Simulation summary

We ran HSE06+D3 on monoclinic C₂I₄O₂Pt₂ (#15) (6 GPa) and found that its a-axis length is 9.703 Å, its b is 8.343 Å, its lattice parameter c is 11.74 Å, its mass per unit volume is 7.068 g/cm3, its nearest-neighbor distance averaged over all atoms is 1.860 Å and its distance from carbon to the closest atom in its first coordination shell is 1.137 Å.

When Zn6Te5Se (C2/m) is calculated with hybrid DFT (HSE06), the calculated energy gap is 0.00 eV.

When AgC6F5 (Cmcm) (+3.38% shear strain between [001] and [100]) is calculated with rev-vdW-DF2, the hole effective mass mh* harmonically averaged over directions is 0.974 m_e, the strain-induced change in total energy is 0.170 meV/atom and the shearing stress is 0.116 GPa.

We ran DFT (PBEsol) on tetragonal Al-Ni compound Al₃Ni₄ (#139) and found that its enthalpy of formation is -0.41 eV/atom.

When orthorhombic BaAg₂SiO₃Se (#35) (+1% (100) biaxial strain) is calculated with PET-MAD-S 1.6 (machine-learned potential), the strain-induced change in total energy is 0.988 meV/atom and the average in-plane stress (σxx + σyy)/2 (tensile > 0) is 0.878 GPa.

When tetragonal Sr₄Rh₂Au₂CN (#139) is calculated with hybrid DFT (HSE06), the bulk modulus K is 68 GPa.

We ran DFT (r2SCAN) on Cd3CaO4 (Cmmm) and found that its enthalpy of formation is -1.77 eV/atom.

We ran r²SCAN+D3(BJ) on Sr2SnO4 (Fddd) and found that its enthalpy of formation is -2.60 eV/atom.

We ran DFT (r2SCAN) on hexagonal V-Fe-Co compound VFeCo₆ (#187) (remark: doubtful: the run may have ended in a false, metastable or unconverged electronic or spin state) and found that its softest optical mode frequency at q = 0 (negative if unstable) is -406.3 cm-1.

When tetragonal Hf-Fe-Pd compound HfFePd₆ (#123) (lattice fixed to that of HfTiPd₆) is calculated with hybrid DFT (HSE06), the magnetic moment per atom is 0.56 Bohr magnetons per atom.

We ran DFT (r2SCAN) on orthorhombic Ta-Nb-Ru compound TaNbRu₃ (#65) and found that its mass per unit volume is 12.24 g/cm3, its nearest-neighbor distance averaged over all atoms is 2.623 Å, its a-axis length is 4.491 Å, its b is 15.53 Å and its lattice parameter c is 4.490 Å.

We ran DFT-LDA on trigonal cobalt palladium germanide (Co₃Pd₂Ge₃) (#156) and found that its average volume per atom is 12.8 Å3/atom.

When Na2MgSnCl6 (R3) is calculated with evGW0@r²SCAN, the calculated energy gap is 5.92 eV.

We ran hybrid DFT (HSE06) on monoclinic CuGaTeS (#9) (-2% (001) biaxial strain) and found that its calculated energy gap is 1.79 eV.

When cubic cesium rubidium chromium fluoride (Cs₂RbCrF₆) (#225) is calculated with PBEsol+SOC, the largest local magnetic moment (spin contribution) is 2.796 μB and the magnitude of the largest atomic orbital magnetic moment is 0.036 μB.

We ran DFT-LDA on monoclinic C₂₈H₃₂HgO₉ (#5) (remark: doubtful: it includes the strain energy of another functional's geometry) and found that its enthalpy of formation is -0.38 eV/atom.